According to rigid-ion Morse (force field), MgGe2O5 (Cmcm) (remark: without LO-TO splitting) has a highest Γ-point phonon frequency of 926 cm^-1.

According to HSE06, Ni2CuAl4 intermetallic (R-3m) has a density of states within about 0.2 eV of the Fermi energy of 0.374 states/eV per atom.

At the PBEsol+DMFT level, WMo2S2Te4 (P3m1) shows a maximum long-time d-shell magnetic moment in the paramagnetic phase of 0.069 μ_B, a maximum equal-time d-shell moment of 1.767 μ_B and a mass enhancement factor of 1.045.

At the GGA-PBEsol level, Sr3MoO6 (strontium molybdenum oxide) (C2/m) shows a calculated band gap of 2.2 eV.

At the LDA level, stannite-type Cu2ZnGeTe4 (remark: doubtful: it includes the strain energy of another functional's geometry) shows a formation energy per atom of -0.1 eV per atom.

At the GGA-PBEsol level, Rb2AgLaCl6 (rubidium silver lanthanum chloride) (Fm-3m) (in the Cs2AgLaCl6 lattice) shows an average nearest-neighbour interatomic distance of 2.908 angstrom and a mean bond length between the Rb site and its 12 nearest neighbours of 3.824 angstrom.

According to HSE06, LaY2Co2B2P3 (I4/mmm) has a calculated band gap of 0.0 eV.

At the HISS level, Ta8Co2AlGa intermetallic (P422) shows a calculated band gap of 0.0 eV.